Simulation summary

Compound & Symmetry & Method & Result \\
\hline
orthorhombic NH4NiPO4·H2O & #31 & HSE06 hybrid DFT & electronic permittivity 2.66; refractive index 1.63; birefringence 0.053; reflectance below the gap 0.057; electronic polarisability 9.66 Å³ per formula unit \\
monoclinic La2InRhO6 & #14 & HSE06 hybrid DFT & electronic permittivity 4.96; refractive index 2.23; birefringence 0.030; reflectance below the gap 0.144; electronic polarisability 18.0 Å³ per formula unit \\
tetragonal CsNaTe & #129 & r2SCAN and r2SCAN+rVV10 & electronic permittivity 3.97; ionic permittivity 3.50; refractive index 1.99; birefringence 0.023; reflectance below the gap 0.110; electronic polarisability 14.1 Å³ per formula unit \\
orthorhombic (H3O)LiSO4 & #33 & HSE06 hybrid DFT & electronic permittivity 2.19; refractive index 1.48; birefringence 0.044; reflectance below the gap 0.037; electronic polarisability 6.70 Å³ per formula unit \\